{"compound": "Pd2Pt2Fe3Mn", "space_group": "Pmmm, #47", "system": "-1.2% uniaxial strain along [100]", "method": "DFT-PBEsol", "density of electronic states g(E) within roughly 0.2 eV on either side of the Fermi level [states/eV per atom]": 1.101, "spin polarisation in the vicinity of the Fermi level [%]": -39.23, "maximum site-projected spin moment [μ_B]": 3.118}
{"compound": "HfSeTe", "system": "2D form, +1% biaxial strain in its plane", "method": "DFT-PBE", "CBM depth below vacuum [eV]": 4.72}
{"compound": "AlN", "system": "sheet, -0.8% biaxial strain in its plane", "method": "PET-OMat-S (machine-learned potential)", "remark": "without LO-TO splitting", "ω_max(Γ) [cm⁻¹]": 888}
{"compound": "ordered CdSe0.75Te0.25", "space_group": "P3m1, #156", "system": "+1.2% biaxial strain in the (0001) plane", "method": "bond-order (force field)", "ΔE vs. the undeformed cell [meV atom⁻¹]": 2.131, "mean in-plane stress (negative in compression) [GPa]": 0.978}
{"compound": "TiRu3Al2", "space_group": "P-3m1", "method": "PET-OMat-S (machine-learned potential)", "bulk modulus B0 [GPa]": 199}
{"compound": "Pt3Zn7", "space_group": "Im-3m", "method": "DFT-r2SCAN", "density of electronic states g(E) within roughly 0.4 eV on either side of the Fermi level [states/eV per atom]": 0.346}
{"compound": "AgAlSTe", "space_group": "Pmm2, #25", "method": "PET-OMat-S+D3(BJ) (machine-learned potential)", "min. optical phonon freq. at Γ (imag. as negative) [cm⁻¹]": -65.99}
{"compound": "BaZrPt4", "space_group": "F-43m", "method": "revTPSS", "computed band-gap energy [eV]": 0.00}
{"compound": "ordered In0.25Ga0.75As0.5Sb0.5", "space_group": "P3m1, #156", "system": "+2.4% biaxial strain in the (0001) plane, other dimensions held", "method": "PET-MAD-S 1.6 (machine-learned potential)", "ΔE vs. the undeformed cell [meV atom⁻¹]": 11.54, "mean in-plane stress (negative in compression) [GPa]": 2.692}
{"compound": "SrC2N2S2", "space_group": "C2/c", "system": "-0.8% uniaxial strain along [010]", "method": "PET-OMat-S (machine-learned potential)", "ΔE vs. the undeformed cell [meV atom⁻¹]": 0.138, "uniaxial normal stress (compression negative) [GPa]": -0.266}
{"compound": "aluminium niobate", "space_group": "Cmmm, #65", "method": "DFT-PBE", "average electron effective mass [m_0]": 0.85}
{"compound": "VWO5", "space_group": "Amm2", "system": "on the lattice of IrWO5", "method": "DFT-r2SCAN", "total magnetic moment per atom [μB/atom]": 0.13}